DFT results

Compound & Space group & Case & Method & Result \\
\hline
CaFe2O4-type BaLa$_2$O$_4$ & - & O 1s core level, reference: IrO2, in space group 136 & r2SCAN & binding energy from the valence band top 527.22 eV; binding energy shift -2.78 eV; initial state part of the shift -3.99 eV; screening part of the shift 1.21 eV \\
pre-perovskite PbTiO3 & I4/m & Ti 2p3/2 core level & HSE06 & binding energy from the valence band top 455.41 eV \\